Formula & Case & Theory & Remark & Result \\
\hline
interstitial O atom close to the interface between Al$_{2}$O$_{3}$ and 4H-SiC(0001) & 4.6 Å into the amorphous Al2O3 from interface 2, the C face, (000-1), of 4H-SiC against Al2O3, bonded to 3 Al at charge -2 & HSE06 hybrid DFT & one site in one model; shallow levels aren't counted & equilibrium defect charge for any Fermi-level position in the band gap of 4H-SiC -2 e \\
first intermediate (INT1) of the Si(GeH$_{3}$)(OH)$_{2}$-GeH$_{3}$ + OH⁻ reaction in water (Si–Ge bond cleavage, cluster model of SiGe) & 2 further explicit waters, etchant at 1 mol/L, associative path; at this point: adduct & ωB97M-V/SMD//B3LYP-D4 & - & Wiberg bond index of the Si–Ge bond to the leaving group 0.63; charge of the central Si in Knizia's intrinsic atomic orbital scheme 1.34 e; intrinsic atomic orbital (IAO) charge of the departing germanium -0.08 e \\
[Mo(C$_{2}$H$_{4}$NO$_{2}$)(OH)$_{3}$(H$_{2}$O)] dissolved in water & distorted octahedral, triplet, ligand bound by 1 amine N and 1 carboxyl O; ligand, in any protonation state: glycinate & B3LYP-D4/C-PCM with no outer waters & - & r(Mo–O_carboxyl) 2.073 Å; length of the bond between Mo and the amine N of the ligand 2.282 Å; shortest distance from Mo to a coordinated hydroxide oxygen 1.925 Å; Mo–OH bond length (max) 1.988 Å; Mo–O$_{w}$ bond distance 2.238 Å \\
amorphous In-Ga-Zn oxide (In:Ga:Zn = 10:1:1) & O atom (bonded to 2 In and 1 Ga; 3.33 Å from the defect) at an O vacancy (charge 0; the missing O was bonded to 2 In and 1 Ga; nearest metals In at 1.7 Å, Ga at 1.8 Å, In at 2.6 Å, Zn at 3.7 Å and Ga at 3.8 Å) & r2SCAN meta-GGA & such values missed their lab check; a learned potential made the glass & C_Q(¹⁷O) 4.88 MHz; electric field gradient asymmetry parameter 0.59 \\
B4 zinc oxide & Cu–N complex (Cu$_\text{Zn}$–N$_\text{O}$), in its lowest form at each charge & DD-r2SCAN & not checked against measurements & ΔV$_{rel}$ (q = -1, E$_{F}$ = E$_{V}$) 0.4 Å^3; relaxation volume (charge state -1, electron reservoir at the CBM) -2.1 Å^3; biaxial strain coefficient of the formation energy ((001) plane, tensile strain positive) in charge state -1, Fermi energy at the valence-band maximum -20 meV/%; slope of defect formation energy vs. tensile strain, uniaxial stress along [100], charge -1, Fermi level at the valence band edge -5 meV/% \\
interface-adjacent O vacancy for o-Hf$_{0.5}$Zr$_{0.5}$O$_{2}$(100) on a-Al$_{2}$O$_{3}$ & 1.0 Å into the amorphous Al2O3 from interface 2, at a site bonded to 2 Al + 1 Zr & HSE06 hybrid DFT & one site in one model; shallow levels aren't counted; a lower structure may be missing & favoured charge state with the Fermi level at the valence band edge of orthorhombic Hf$_{0.5}$Zr$_{0.5}$O$_{2}$ 2 e; stable charge state with the Fermi level at the CBM of orthorhombic Hf$_{0.5}$Zr$_{0.5}$O$_{2}$ 0.00 e \\
aqueous conversion of [Mn(C2H5O7P2)(OH)(H2O)3]⁻ (octahedral, quintet, ligand bound by 2 phosphoryl O, protonated at alcohol O and phosphoryl O) to [Mn(C2H5O7P2)(OH)(H2O)2]⁻ (square pyramidal, quintet, ligand bound by 2 phosphoryl O, protonated at alcohol O and phosphoryl O) & balanced by liquid water; ligand, in any protonation state: 1-hydroxyethane-1,1-diphosphonate & PBE0-D3(BJ)/SMD//B3LYP-D4 with no outer waters & not checked against measurements & standard free energy change ΔG° at 25 °C 4.9 kJ mol⁻¹ \\
the gas-phase protolysis MoHCp(CO)3 + N2H4 → MoH(NH2NH)(CO)3 + CpH & - & ωB97M-V//ωB97X-D3(BJ) & - & ratio of the Eckart tunneling-corrected to the uncorrected rate constant for the highest TS at 100 °C 1; ratio of the Eckart tunneling-corrected to the uncorrected rate constant for the highest TS at 200 °C 1; ratio of the Eckart tunneling-corrected to the uncorrected rate constant for the highest TS at 300 °C 1; ratio of the Eckart tunneling-corrected to the uncorrected rate constant for the highest TS at 400 °C 1 \\